Calculated properties

r²SCAN run on CaLa3Ir (P-1) finished: shear elastic modulus = 12.1 GPa, Young's modulus of elasticity = 30.4 GPa, Poisson's ratio ν = 0.25, ρ_calc = 5.89 g/cm³, B = 20.4 GPa, Ranganathan–Ostoja-Starzewski anisotropy index = 0.77
r²SCAN run on Mn13Fe2 (P-1) finished: shear elastic modulus = 60.5 GPa, Young's modulus of elasticity = 146 GPa, Poisson's ratio ν = 0.21, ρ_calc = 6.48 g/cm³, B = 84.4 GPa, Ranganathan–Ostoja-Starzewski anisotropy index = 1.9